Task: estimate the hybrid DFT (HSE06) result for Pb2CGe (space group I-42d).
Answer: calculated bandgap 0.0 eV

Task: estimate the BEEF-vdW result for PdTe5 (space group P-1).
Answer: calculated bandgap 0.0 eV

Q: What does hybrid DFT (HSE06) give for CaZnBi (space group I4/mmm)?
A: The calculated bandgap is 0.0 eV.

Q: What does hybrid DFT (HSE06) give for α-MoTe₂?
A: The calculated bandgap is 1.2 eV.
Experimentally, MoTe2 (P63/mmc) has a band gap of 1.0 eV (2H, indirect, bulk).

Q: What does GW (G₀W₀@r²SCAN) give for Zn₂GeSiN₄ (space group I4̄2m) (uniaxial ε_[001] = -3%, ε⊥ = 0)?
A: The calculated bandgap is 3.6 eV.

Task: estimate the optPBE-vdW result for RbNaCdF₆ (space group P312) (remark: doubtful: a missing or small moment may come from starting with too little spin, or none).
Answer: calculated bandgap 0.0 eV

Q: What does DD-PBE0+SOC give for MgSc₂HfO₆ (space group R3̄)?
A: The calculated bandgap is 7.3 eV.

Q: What does hybrid DFT (HSE06) give for Mg₃ZnO₄ (space group Pm)?
A: The calculated bandgap is 4.3 eV.

Q: What does DFT (PBEsol) give for MgZnO₂ (space group R3m) (5 GPa)?
A: The calculated bandgap is 1.7 eV.
In the lab, Mg0.5Zn0.5O (alloy) shows a band gap of 4.5 eV (film).

Q: What does PBEsol+U give for zincblende ZnSe (space group F4̄3m) (+1.5% [111] uniaxial strain)?
A: The calculated bandgap is 1.3 eV.
When unstrained ZnSe (zincblende, F-43m) is measured, the band gap is 2.67 eV.

Q: What does hybrid DFT (HSE06) give for SrMgNI (space group P-6m2)?
A: The calculated bandgap is 2.3 eV.

Task: estimate the TM result for ScPdAu₄ (space group C2/m).
Answer: calculated bandgap 0.0 eV

Task: estimate the hybrid DFT (HSE06) result for Sr₄AsP (space group Cmcm).
Answer: calculated bandgap 0.0 eV

Task: estimate the hybrid DFT (HSE06) result for AcInTe₂ (space group P2₁/m).
Answer: calculated bandgap 1.7 eV

Task: estimate the LAK result for ScAsS₂ (space group C2/c).
Answer: calculated bandgap 0.0 eV

Task: estimate the SOGGA result for BaMgSe₂ (space group Cmcm).
Answer: calculated bandgap 1.7 eV